Computed values

With r2SCAN, we obtain for OsYO₄ [#14] a magnetization M of 0.00 μB per atom.
Calculations on Ni3NbO6 [Pna21] with r2SCAN+U (remark: the magnetic order is undecided) yield a magnetization M of 0.10 μB per atom.
With r2SCAN, we obtain for FeMnCeB₆ [#55] a magnetization M of 0.49 μB per atom.
With r2SCAN+U, we obtain for ZnCoB2O5 [C2/c] a magnetization M of 0.00 μB per atom.
Calculations on PbBeC₂O₆ [#5] with HSE06 yield a magnetization M of 0.00 μB per atom.
Calculations on Pd₅As₃ [#62] with r2SCAN+rVV10 yield a magnetization M of 0.00 μB per atom.
Calculations on BiFe2SbO6 [Cmc21] with r2SCAN yield a magnetization M of 0.00 μB per atom.
With r2SCAN, we obtain for Zn₂Ag₂SiO₅ [#14] a magnetization M of 0.00 μB per atom.
With r2SCAN, we obtain for ReCN [#164] a magnetization M of 0.00 μB per atom.
With r2SCAN, we obtain for MnVO2 [R-3m] a magnetization M of 0.00 μB per atom.
Calculations on Pd₅CoVMg [#123] with r2SCAN (remark: the magnetic order is undecided) yield a magnetization M of 0.00 μB per atom.
Calculations on Zr3NbSe8 [R-3m] with r2SCAN+rVV10 yield a magnetization M of 0.00 μB per atom.
Calculations on KFeTe2 [I-42d] with r2SCAN+rVV10 yield a magnetization M of 0.00 μB per atom.
With r2SCAN, we obtain for BiSc₂Te [#194] a magnetization M of 0.00 μB per atom.
With r2SCAN, we obtain for In₃Sc₃N₂O₂F₂₀ [#2] a magnetization M of 0.00 μB per atom.
With r2SCAN, we obtain for Co₃VY [#119] (remark: the magnetic order is undecided) a magnetization M of 0.46 μB per atom.
With r2SCAN, we obtain for AgCs₂Sb [#63] a magnetization M of 0.00 μB per atom.
With r2SCAN+rVV10, we obtain for SnPbTe₂ [#123] a magnetization M of 0.00 μB per atom.
With HSE06, we obtain for AuLaO₃ [#62] a magnetization M of 0.00 μB per atom.
Calculations on VTiSb [#62] with r2SCAN yield a magnetization M of 0.00 μB per atom.
Calculations on Zn₅Ru₄Sc₃ [#164] with r2SCAN (remark: the magnetic order is undecided) yield a magnetization M of 0.04 μB per atom.
Calculations on PdCu₂GeO₅ [#10] with r2SCAN (remark: the magnetic order is undecided) yield a magnetization M of 0.10 μB per atom.
With PBEsol, we obtain for SnHf [#198] a magnetization M of 0.00 μB per atom.
With r2SCAN, we obtain for Co2CuGe3 [P21/c] a magnetization M of 0.13 μB per atom.